Q: What does DFT (PBEsol) give for Sn$_4$GeSi$_7$ [Cm] (ε = +2% along [010], all other strain components zero)?
A: The density of states within about 0.4 eV of the Fermi level is 0.141 states/eV per atom, the energy relative to the unstrained cell is 2.729 meV/atom and the uniaxial stress, positive in tension is 1.941 GPa.

Task: estimate the DFT (r2SCAN) result for CuCo2S4 [Fd-3m] (at 10 GPa).
Answer: density of states within about 0.4 eV of the Fermi level 0.395 states/eV per atom

Task: estimate the DFT (PBEsol) result for Se$_2$MoO$_9$ [Cmmm] (external pressure of 6 GPa) (remark: doubtful).
Answer: density of states within about 0.4 eV of the Fermi level 0.207 states/eV per atom

Q: What does revPBE give for Li$_4$NbAu$_3$O$_8$ (lithium niobium gold oxide) [C2/m]?
A: The density of states within about 0.4 eV of the Fermi level is 0.332 states/eV per atom.

Q: What does DFT (PBEsol) give for Mg$_3$Mn$_4$O$_7$ (magnesium manganese oxide) [Immm] ((100) in-plane biaxial strain of -3.6%, no out-of-plane cell relaxation)?
A: The density of states within about 0.4 eV of the Fermi level is 0.338 states/eV per atom, the spin polarisation near the Fermi level is 5.21 %, the largest spin moment on one atom is 3.967 μB, the energy relative to the unstrained cell is 28.67 meV/atom and the mean in-plane stress, positive in tension is -12.65 GPa.

Q: What does DFT (PBE) give for CrVO4 [P-421m] (+2.4% biaxial strain in the (100) plane)?
A: The density of states within about 0.4 eV of the Fermi level is 0.382 states/eV per atom, the spin polarisation near the Fermi level is 88.41 %, the largest spin moment on one atom is 2.352 μB, the energy relative to the unstrained cell is 9.739 meV/atom and the mean in-plane stress, positive in tension is 6.729 GPa.
When unstrained CrVO4 (Cmcm) is measured, the ordered moment is 2.1 μB (for Cr, 4.2 K).

Task: estimate the DFT (PBE) result for Ti$_8$Si$_5$Ge$_3$ [Pm].
Answer: density of states within about 0.4 eV of the Fermi level 0.571 states/eV per atom

Task: estimate the r²SCAN+rVV10 result for Si$_7$C$_6$Ge [R3m] (external pressure of 2 GPa) (remark: doubtful).
Answer: density of states within about 0.4 eV of the Fermi level 0.114 states/eV per atom